First-principles data

Task: estimate the r2SCAN result for the (101) surface of AgHg2InTe4 (I-42m, #121) (remark: perhaps lowered by a distortion).
Answer: surface energy γ 0.22 J m-2

Task: estimate the r2SCAN result for the (210) surface of Fe2TiGa (Fm-3m, #225) (remark: perhaps lowered by a distortion).
Answer: surface energy γ 1.86 J m-2